Computed values

- gas-phase reaction e + MoBr → Br⁺ + Mo + 2e: CCSD(T)//ωB97X-D3(BJ) (remark: not checked against measurements; includes a large, rough spin-orbit shift) minimum energy thermochemically required for the reaction at 0 K 14.83 eV
- clean (110) facet of W, reaction Hf(NMe2)4 → Hf(NMe2)3* + NMe2* (Hf(NMe2)4 = tetrakis(dimethylamido)hafnium) at a full inhibitor layer of butyl(dimethylamino)dimethylsilane (bound by SiMe2(nBu)(NMe2) → SiC8H20N* + ½ H2; 2.0 per nm²), less one molecule per cell,, 1.48 nm² slab cell, gas phase at 10 Pa: transition-state theory on r2SCAN+rVV10 (remark: not checked against measurements; from a constrained structure, not a true saddle; the top may be a constrained point on the way into the layer; with estimated vibrations) Arrhenius activation energy at 250 °C, relative to the adsorbed state 0.20 eV, log10(A / s⁻¹) for the reaction from the adsorbed state at 250 °C 8.9, lg(k/s⁻¹) for the reaction starting from the adsorbed state, 250 °C 7.0, log10 of the reverse rate constant in s⁻¹ at 250 °C 1.9, log10 of the one-way (forward) rate per site in s⁻¹ at 250 °C, with no reverse reaction -0.8
- SrHg2 (P6/mmm), r2SCAN structure: PBEsol + Boltzmann transport with a constant mean free path (remark: the same calculation in r2SCAN missed its lab check; the lattice has imaginary phonons at 295 K in one or more functionals) single-band carrier concentration at 295 K from the absolute value of the mean R_H 8.10 ×10²² cm⁻³, Hall mobility per nm of mean free path at 295 K 0.505 cm²/Vs
- the aqueous equilibrium [Ru(H2O)6]²⁺ + C2H8N2 ⇌ [Ru(C2H8N2)(H2O)4]²⁺ + 2 H2O, ligand, in any protonation state: ethylenediamine: PBE0-D3(BJ)/SMD//B3LYP-D4 with no outer waters (remark: the same calculation in ωB97M-V/SMD missed its lab check; the method's mean absolute error on like measurements is 8.8 log units) log10 of the association constant at 25 °C 25.1
- monoclinic gallium oxide, substitutional hydrogen impurity at the oxygen site, 3-coordinated O site shared by two Ga tetrahedra, net charge +1, phonon–carrier scattering omitted, N_defect = 1×10^20 cm^-3: r2SCAN + T-matrix and Boltzmann transport (remark: this method missed its lab check on dopants that give free carriers; the defect's scattering is probably a little low) ⟨τ_ph-def⁻¹⟩ at 1.5 THz 0.88 ns⁻¹, ⟨τ_ph-def⁻¹⟩ at 2 THz 2.9 ns⁻¹, ⟨τ_ph-def⁻¹⟩ at 3 THz 35 ns⁻¹, ⟨τ_ph-def⁻¹⟩ at 4 THz 46 ns⁻¹, ⟨τ_ph-def⁻¹⟩ at 6 THz 53 ns⁻¹
- H–He pair (neutral atoms, isolated), lowest-lying state found, rV(r)/(Z_1Z_2) in atomic units: scalar-relativistic r2SCAN (remark: not checked against measurements) screening function Φ(R = 0.05 Å) 0.814, screening function Φ(R = 0.07 Å) 0.746, screening function Φ(R = 0.1 Å) 0.653, screening function Φ(R = 0.125 Å) 0.584, screening function Φ(R = 0.15 Å) 0.522, screening function Φ(R = 0.2 Å) 0.420
- In-Ga-Zn oxide (amorphous, 1:3:6 metal atomic ratio), O atom (bonded to 1 In, 1 Ga and 2 Zn; 3.81 Å from the defect) at interstitial H (charge -1; as a hydroxyl; nearest metals Zn at 2.5 Å, Ga at 2.5 Å, In at 2.6 Å, Zn at 2.6 Å and Zn at 2.9 Å): DFT (r2SCAN) (remark: not checked against measurements; a learned potential made the glass; metals trap two of the electrons, and in HSE06 such forms are almost never as stable as charge +1; includes a lasting rearrangement of the glass; without the cell's charged background, about 0.2 eV higher per unit of positive charge; with the core hole its sign may differ) initial-state O 1s core-level shift (CLS) from the mean O binding energy in the defect-free film 0.14 eV, initial-state contribution to the O 1s binding energy shift, referenced to the same atom with no defect present -0.16 eV
- Ru(Me-amd) adsorbed on Al-terminated RuAl(100), Me-amd: N,N'-dimethylacetamidinate: rev-vdW-DF2 C-C bond length of the adsorbed species 1.51 Å
- hydroxylated m-ZrO2(-111) (per nm²: 2.3 terminal OH, 2.3 μ-OH, 2.3 H2O), band of the O-H stretch of OH bonded to Zr (3 modes per cell), 1.3 nm² surface cell: r2SCAN+rVV10 average length of the stretching bonds 0.963 Å, longitudinal interatomic force constant (Cartesian IFC) of the bond 49.2 eV/Å²
- (2×1)-reconstructed Ge(100) surface with each dimer atom capped by a single H, band of the symmetric Si-C stretch of CH3 bonded to Si (one mode per cell) at the reacting site after the step Ge-H* + SiMe3(NMe2) → Ge-SiMe3* + HNMe2, 1.3 nm² surface cell: DFT-PBEsol (remark: the product may have lower forms) vibrational frequency in the harmonic approximation 612 cm-1
- an adlayer of atomic Br on Hf/N-terminated HfN(100), 1.03 nm² cell: r2SCAN+rVV10//rev-vdW-DF2 (remark: not checked against measurements; the program warned about an electronic state) ΔE_f per adsorbate at 8.8 nm^-2 vs. Br2(g), mean -2.83 eV
- α-cristobalite SiO2(101) with 4.9 single silanols per nm², band of the antisymmetric Ru-C stretch of CH bonded to two C and Ru (one mode per cell) at the reacting site after the step O-H* + RuCp2 → O-Ru(C5H5)* + CpH, 1.6 nm² cell: rev-vdW-DF2 (remark: not checked against measurements; the product may have lower forms) infrared intensity per cell for polarization perpendicular to the surface 1.5 km/mol
- F solute at the Σ9(221)[1-10] STGB in fcc Cu, one solute per 0.77 nm² of boundary area: DFT (r2SCAN) (remark: only its sign was checked against measurements) Rice-Wang change in work of separation per solute atom, solute left in its as-cleaved position (negative if embrittling) -1.45 eV, ΔW_sep (solute at its as-cleaved surface site) -0.30 J/m^2
- the aqueous cleavage of the Si-C bond of SiF-CH2 at a corner of the cage Si4(CH2)6, whose other corners bear H (a cluster model of SiC) by HF, 3 further explicit waters, etchant at 1 mol/L, associative path: LC-ωPBE-D3(BJ)/SMD//B3LYP-D4 (remark: this method missed its lab check; the change with temperature is unreliable) log10 of the pseudo-first-order Eyring rate constant per bond in s⁻¹ at 80 °C and 1 mol/L etchant -16.0
- gaseous Mo(NtBu)(OH)2⁺, doublet, cation of: (tert-butylimido)dihydroxomolybdenum: ωB97X-D3(BJ) Mo–N distance 1.667 Å, central atom–ligand distance d(Mo–O) 1.824 Å, N-Mo-O bond angle 111 °, angle subtended at Mo by two O atoms 124 °
- H-precovered GaN(0001), reaction site excepted, reaction InCH3(g) + NH2* → NH(InH(CH3))* (insertion in a surface bond) at a surface Ga atom, H-covered to 0.75 monolayer, next to an H-covered Ga, 1.05 nm² periodic surface cell: ωB97M-V//r2SCAN+rVV10 (remark: not checked against measurements; the surface rearranged as it relaxed) adsorption energy before reaction (negative if bound) -2.66 eV, reaction energy relative to the separated reactants -1.36 eV
- amorphous In-Ga-Zn oxide (In:Ga:Zn = 5:1:3), O atom (neighbours Ga at 1.83 Å (which has 4 O), Zn at 1.96 Å (4 O), In at 2.19 Å (6 O), In at 2.40 Å (6 O)), defect-free, quenched sample 1, 1 eV broadening, energy scale calibrated to ZnO's measured peak: r2SCAN with a full core hole (remark: such values missed their lab check; a learned potential made the glass) rising-edge energy at 0.25 Mb in the O K-edge absorption spectrum 532.55 eV, intensity-weighted mean energy of the O K-edge absorption (528–548 eV) 538.59 eV, O K-edge XAS peak position (1st of 3 peaks) 534.0 eV, E_peak (O K-edge XAS, 2nd of 3 peaks) 536.8 eV, E_peak (O K-edge absorption, peak 3 of 3) 539.7 eV
- tetragonal Ge1 Ta3 (I-4, No. 82), structure optimized with r2SCAN: DFT (r2SCAN) ballistic-limit conductance per cross-sectional area, current crossing the (001) plane 0.190 ×10¹⁵ S/m², ballistic-limit conductance per cross-sectional area, current crossing the (100) plane 0.237 ×10¹⁵ S/m², ballistic-limit conductance per cross-sectional area, current crossing the (110) plane 0.236 ×10¹⁵ S/m², ballistic-limit conductance per cross-sectional area, current crossing the (101) plane 0.203 ×10¹⁵ S/m², ballistic-limit conductance per cross-sectional area, current crossing the (111) plane 0.211 ×10¹⁵ S/m²
- P–V pair (neutral atoms, isolated), lowest electronic state found, relative to the separated-atom limit: scalar-relativistic r2SCAN (remark: not checked against measurements) interatomic potential energy U(r) at r = 0.15 Å 11775.8 eV, interatomic potential energy U(r) at r = 0.2 Å 6745.6 eV, interatomic potential energy U(r) at r = 0.25 Å 4307.7 eV, interatomic potential energy U(r) at r = 0.3 Å 2894.3 eV, interatomic potential energy U(r) at r = 0.35 Å 1967.2 eV, interatomic potential energy U(r) at r = 0.4 Å 1380.6 eV
- elementary step CH4* + * → CH3* + H* on Mo(321): RPBE//rev-vdW-DF2 (remark: the reactant is unbound in this method, so this means little) activation energy from the adsorbed reactant 0.67 eV
- fully Si–OH terminated 4H-SiC(0001) (one OH per top Si) after F replaces 1.0 × 10¹⁴ OH per cm², 0.98 nm² supercell: r2SCAN+rVV10 (remark: on the hexagonally stacked one of this polytype's two terraces; the starting surface has a lower form) number of severed backbonds in the slab cell 0.0
- tetragonal Mg1 P1 Pd5 (P4/mmm, No. 123): hybrid DFT (HSE06) (remark: not checked against measurements) S_F, summed over both spins 16.1 Å⁻², mean Fermi velocity v_F 7.75 ×10⁵ m/s, density of states at the Fermi level 0.209 states/(eV atom)
- the gas-phase dissociative ionization e⁻ + BH3(CO) → BH2(CO)⁺ + H + 2 e⁻: CCSD(T)//ωB97X-D3(BJ) (remark: not checked against measurements) minimum energy thermochemically required for the reaction at 0 K 11.79 eV
- single Ru adatom atop a coherently strained W monolayer on Ru(0001): transition-state theory on r2SCAN+rVV10 (remark: not checked against measurements; the added element's arrangement is assumed) hop frequency per pathway in the easiest direction at 25 °C 850000 s⁻¹, hop frequency per pathway in the easiest direction at 100 °C 1.8e+07 s⁻¹, hop frequency per pathway in the easiest direction at 250 °C 5.6e+08 s⁻¹, hop frequency per pathway in the easiest direction at 400 °C 3.9e+09 s⁻¹